Computed values

At the MACE-MPA-0 (machine-learned potential) level, trigonal Ti3NbGa2N2 in P3m1 shows a C44 of 104.0 GPa, a Poisson's ratio ν_H in the Hill approximation of 0.253, a v_L (polycrystal) of 6.776 km s⁻¹, a polycrystalline transverse sound velocity of 3.897 km s⁻¹ and a θ_D from elastic constants of 543.4 K.
At the PET-OMat-S (machine-learned potential) level, La2PdCu in P4/mmm shows a C44 of 9.89 GPa, a Poisson's ratio ν_H in the Hill approximation of 0.402, a v_L (polycrystal) of 3.145 km s⁻¹, a polycrystalline transverse sound velocity of 1.273 km s⁻¹ and a θ_D from elastic constants of 147.4 K.
According to PBEsol, cubic LaPdSb in F-43m has a C44 of 30.24 GPa, a Poisson's ratio ν_H in the Hill approximation of 0.316, a v_L (polycrystal) of 4.149 km s⁻¹, a polycrystalline transverse sound velocity of 2.153 km s⁻¹ and a θ_D from elastic constants of 243.4 K.
According to SevenNet-0+D3(BJ) (machine-learned potential), tetragonal LiSr2AsO in P4/mmm has a C44 of 30.37 GPa, a Poisson's ratio ν_H in the Hill approximation of 0.265, a v_L (polycrystal) of 4.778 km s⁻¹, a polycrystalline transverse sound velocity of 2.703 km s⁻¹ and a θ_D from elastic constants of 325.4 K.
At the PET-MAD-S 1.6+D3(BJ) (machine-learned potential) level, NaCaP in P-62m shows a C44 of 40.99 GPa, a Poisson's ratio ν_H in the Hill approximation of 0.194, a v_L (polycrystal) of 6.457 km s⁻¹, a polycrystalline transverse sound velocity of 3.978 km s⁻¹ and a θ_D from elastic constants of 466.5 K.
According to PBEsol, rhombohedral Pb6SnS7 in R-3m has a C44 of 51.15 GPa, a Poisson's ratio ν_H in the Hill approximation of 0.266, a v_L (polycrystal) of 3.745 km s⁻¹, a polycrystalline transverse sound velocity of 2.116 km s⁻¹ and a θ_D from elastic constants of 238.3 K.
At the PET-OMat-S (machine-learned potential) level, trigonal AlB3P2As2 in P3m1 shows a C44 of 63.27 GPa, a Poisson's ratio ν_H in the Hill approximation of 0.224, an empirical Vickers hardness estimate of 11.43 GPa, a v_L (polycrystal) of 7.435 km s⁻¹, a polycrystalline transverse sound velocity of 4.437 km s⁻¹ and a θ_D from elastic constants of 597.6 K.
At the PBEsol level, MgRh2Al in Fm-3m shows a C44 of 100.5 GPa, a Poisson's ratio ν_H in the Hill approximation of 0.263, a v_L (polycrystal) of 6.227 km s⁻¹, a polycrystalline transverse sound velocity of 3.531 km s⁻¹ and a θ_D from elastic constants of 488.5 K.
According to PET-OMAD-S (machine-learned potential), tetragonal ordered K2Te0.5Se0.5 in P4/mmm has a C44 of 8.13 GPa, a Poisson's ratio ν_H in the Hill approximation of 0.275, a v_L (polycrystal) of 3.219 km s⁻¹, a polycrystalline transverse sound velocity of 1.792 km s⁻¹ and a θ_D from elastic constants of 173.3 K.
According to PBEsol, cubic TiAuZn2 in F-43m has a C44 of 73.91 GPa, a Drude plasma energy ħω_p averaged over directions of 4.302 eV, a bulk resistivity × MFP, directional mean of 12.86 10⁻¹⁶ Ω m² and a Poisson's ratio ν_H in the Hill approximation of 0.399.
At the PBEsol level, cubic Mo2WAl in Fm-3m shows a C44 of 121.1 GPa, a Drude plasma energy ħω_p averaged over directions of 5.852 eV, a bulk resistivity × MFP, directional mean of 7.435 10⁻¹⁶ Ω m², a Poisson's ratio ν_H in the Hill approximation of 0.356, a v_L (polycrystal) of 5.563 km s⁻¹ and a polycrystalline transverse sound velocity of 2.632 km s⁻¹.
According to MACE-MPA-0 (machine-learned potential), tetragonal AgScGeO4 in I-4 has a C44 of 17.59 GPa, a Poisson's ratio ν_H in the Hill approximation of 0.349, a v_L (polycrystal) of 4.251 km s⁻¹, a polycrystalline transverse sound velocity of 2.050 km s⁻¹ and a θ_D from elastic constants of 265.1 K.
At the PET-OMAD-S (machine-learned potential) level, trigonal MgCd5S2Te4 in P3m1 shows a C44 of 12.07 GPa, a Poisson's ratio ν_H in the Hill approximation of 0.356, a v_L (polycrystal) of 3.427 km s⁻¹, a polycrystalline transverse sound velocity of 1.621 km s⁻¹ and a θ_D from elastic constants of 173.6 K.
According to MACE-MPA-0 (machine-learned potential), tetragonal Co2Pt2IrAl in P4mm has a C44 of 136.8 GPa, a Poisson's ratio ν_H in the Hill approximation of 0.313, a v_L (polycrystal) of 4.900 km s⁻¹, a polycrystalline transverse sound velocity of 2.558 km s⁻¹ and a θ_D from elastic constants of 357.1 K.
According to HSE06, cubic AgAuSn in F-43m has a C44 of 10.63 GPa, a Poisson's ratio ν_H in the Hill approximation of 0.452, a v_L (polycrystal) of 2.911 km s⁻¹, a polycrystalline transverse sound velocity of 0.865 km s⁻¹ and a θ_D from elastic constants of 104.0 K.
At the PBEsol level, cubic ordered Zn2Si0.5Ge0.5O4 in F-43m shows a C44 of 85.31 GPa, a Poisson's ratio ν_H in the Hill approximation of 0.336, a v_L (polycrystal) of 7.075 km s⁻¹, a polycrystalline transverse sound velocity of 3.516 km s⁻¹ and a θ_D from elastic constants of 544.5 K.